First-principles data

A Cr-for-Ga substitution in β-Ga<sub>2</sub>O<sub>3</sub> (Ga site with 4 O ligands, mean bond length 1.84 Å, net spin moment 1 μB when the charge is +2 and 2 μB when it is +1, metastable geometry at charge +1) was studied in HISS (remark: such barriers missed their lab check, and real ones can be far lower), where its classical barrier for electron capture at charge state +2 (configuration-coordinate diagram) equals 1.40 eV and its Marcus barrier height for electron trapping at the defect with charge +2 equals 1.53 eV.